Computed values

CaAgGa2Ge in I4mm by DFT-HSE06 (remark: doubtful: the k-mesh, or the interpolation on it, may be too coarse) → electronic DOS in a window of about ±0.2 eV centered on the Fermi energy 0.204 states/eV per atom
Al2Se2Te in Immm by DFT-PBEsol (remark: doubtful) → electronic DOS in a window of about ±0.2 eV centered on the Fermi energy 0.180 states/eV per atom
RhZr3 in Pm-3n, No. 223 by r²SCAN+SOC → electronic DOS in a window of about ±0.2 eV centered on the Fermi energy 1.258 states/eV per atom
KSmSe2 in R-3m, at 1.5 GPa by SCAN+rVV10 → electronic DOS in a window of about ±0.2 eV centered on the Fermi energy 0.578 states/eV per atom, ⟨v_F⟩ 0.852 10⁵ m/s, degree of spin polarisation around E_F 100 %, maximum spin magnetic moment on a single atom 5.082 μB
ordered In0.8Ga0.2As0.2Sb0.8 in R3m, No. 160, external pressure of 1.5 GPa by BLYP → electronic DOS in a window of about ±0.2 eV centered on the Fermi energy 0.048 states/eV per atom
Ni3Sn in I4/mmm, No. 139, -1% isotropic strain within the (110) plane by r²SCAN+rVV10 → electronic DOS in a window of about ±0.2 eV centered on the Fermi energy 0.594 states/eV per atom, ⟨v_F⟩ 4.265 10⁵ m/s, strain energy E_s 2.426 meV atom⁻¹, average in-plane normal stress (+ tensile, − compressive) -2.925 GPa
CoGeMg in P4/nmm, No. 129, -0.75% isotropic strain within the (001) plane by DFT-r2SCAN → electronic DOS in a window of about ±0.2 eV centered on the Fermi energy 0.449 states/eV per atom, strain energy E_s 0.961 meV atom⁻¹, average in-plane normal stress (+ tensile, − compressive) -1.613 GPa
BaIr2Ni in R3m, No. 160 by r²SCAN+SOC → electronic DOS in a window of about ±0.2 eV centered on the Fermi energy 0.986 states/eV per atom, ⟨v_F⟩ 1.181 10⁵ m/s
CdLi2Sn in F-43m, No. 216 by optB88-vdW → electronic DOS in a window of about ±0.2 eV centered on the Fermi energy 0.114 states/eV per atom
FeGePtRh in F-43m, No. 216 by PBEsol+SOC → electronic DOS in a window of about ±0.2 eV centered on the Fermi energy 1.295 states/eV per atom, maximum spin magnetic moment on a single atom 2.873 μB, maximum absolute local orbital moment 0.059 μB
SrPtGa2Si in I4mm, on the lattice of SrPtAl2Si by r²SCAN+rVV10 → electronic DOS in a window of about ±0.2 eV centered on the Fermi energy 0.364 states/eV per atom
HfZrNbTe6 in P3m1, +1.6% biaxial strain in the (0001) plane by r²SCAN+rVV10 → electronic DOS in a window of about ±0.2 eV centered on the Fermi energy 0.431 states/eV per atom, strain energy E_s 4.769 meV atom⁻¹, average in-plane normal stress (+ tensile, − compressive) 1.532 GPa
Rh5W3 in Amm2, No. 38, external pressure of 1.5 GPa by DFT-r2SCAN → electronic DOS in a window of about ±0.2 eV centered on the Fermi energy 0.764 states/eV per atom
Mo2N3V in R32, No. 155 by HSE12 → electronic DOS in a window of about ±0.2 eV centered on the Fermi energy 0.366 states/eV per atom
Cd2CuTi6 in Fmmm, No. 69, uniaxially strained by +1.5% along [010] by HISS → electronic DOS in a window of about ±0.2 eV centered on the Fermi energy 0.314 states/eV per atom
SY2 in P4/nmm, No. 129, at the lattice parameters of Sc2S by DFT-r2SCAN → electronic DOS in a window of about ±0.2 eV centered on the Fermi energy 0.550 states/eV per atom, free-carrier plasma energy averaged over all directions 3.269 eV, unscreened plasma energy in the basal plane 3.453 eV, c-axis Drude plasma frequency 2.867 eV, (ρλ)_avg over directions 22.24 10⁻¹⁶ Ω m², ρ_0λ within the basal plane 20.30 10⁻¹⁶ Ω m²
AgCu2SbTe4 in I-42m, +0.75% biaxial strain in the (110) plane by DFT-r2SCAN → electronic DOS in a window of about ±0.2 eV centered on the Fermi energy 0.181 states/eV per atom, strain energy E_s 0.877 meV atom⁻¹, average in-plane normal stress (+ tensile, − compressive) 0.617 GPa
Zr2S in P63/mmc by LAK → electronic DOS in a window of about ±0.2 eV centered on the Fermi energy 0.387 states/eV per atom
In2Pt in I4/mcm, No. 140, at the lattice parameters of RhIn2 by DFT-PBEsol (remark: doubtful) → electronic DOS in a window of about ±0.2 eV centered on the Fermi energy 0.475 states/eV per atom
HfSn2 in Cmcm, No. 63, -2.25% (001) biaxial strain, out-of-plane dimension fixed by AM05 → electronic DOS in a window of about ±0.2 eV centered on the Fermi energy 0.348 states/eV per atom, strain energy E_s 15.61 meV atom⁻¹, average in-plane normal stress (+ tensile, − compressive) -5.325 GPa
CdZrIrNi in F-43m by DFT (LDA) → electronic DOS in a window of about ±0.2 eV centered on the Fermi energy 0.614 states/eV per atom, ⟨v_F⟩ 4.512 10⁵ m/s
Fe3Mn2 in Fmmm, No. 69 by AM05 → electronic DOS in a window of about ±0.2 eV centered on the Fermi energy 1.319 states/eV per atom, degree of spin polarisation around E_F 46.88 %, maximum spin magnetic moment on a single atom 2.212 μB
LaPdMnGe2 in I-4m2, at 20 GPa by DFT-PBEsol → electronic DOS in a window of about ±0.2 eV centered on the Fermi energy 0.764 states/eV per atom, degree of spin polarisation around E_F -2.12 %, maximum spin magnetic moment on a single atom 2.820 μB
Al3CaCuGe2La2 in Amm2, No. 38 by AM05 → electronic DOS in a window of about ±0.2 eV centered on the Fermi energy 0.448 states/eV per atom
Ag2Cu in I4/mmm, No. 139 by DFT-HSE06 → electronic DOS in a window of about ±0.2 eV centered on the Fermi energy 0.226 states/eV per atom, ⟨v_F⟩ 12.78 10⁵ m/s
Hf4AuZnN2 in P-6m2 by DFT-HSE06 (remark: doubtful: the k-mesh, or the interpolation on it, may be too coarse) → electronic DOS in a window of about ±0.2 eV centered on the Fermi energy 0.330 states/eV per atom
Rh5Ti in Cmmm, No. 65 by r²SCAN-L → electronic DOS in a window of about ±0.2 eV centered on the Fermi energy 1.118 states/eV per atom
C5Si2TiW2 in R3m, No. 160, under uniaxial strain of +3% in the [0001] direction, other dimensions fixed by optB86b-vdW → electronic DOS in a window of about ±0.2 eV centered on the Fermi energy 0.368 states/eV per atom
molybdenum diarsenide (MoAs2) in C2/m, No. 12 by DFT-PBEsol → electronic DOS in a window of about ±0.2 eV centered on the Fermi energy 0.351 states/eV per atom, modulus of rigidity (Hill average) 95.56 GPa, modulus of elasticity (Hill average) 238.1 GPa, isotropic Poisson ratio (VRH) 0.246, v_L (polycrystal) 5.882 km s⁻¹, transverse wave speed c_T in a polycrystalline solid 3.415 km s⁻¹
AgCdCu in I4mm, No. 107 by DFT-HSE06 → electronic DOS in a window of about ±0.2 eV centered on the Fermi energy 0.240 states/eV per atom, ⟨v_F⟩ 13.64 10⁵ m/s
Ta2Si3C5 in P3m1, -0.75% uniaxial strain along [0001] by DFT-HSE06 → electronic DOS in a window of about ±0.2 eV centered on the Fermi energy 0.237 states/eV per atom, strain energy E_s 0.760 meV atom⁻¹, longitudinal stress in uniaxial tension (+) or compression (−) -2.795 GPa
MgYCuZn in F-43m by SCAN → electronic DOS in a window of about ±0.2 eV centered on the Fermi energy 0.508 states/eV per atom, ⟨v_F⟩ 5.740 10⁵ m/s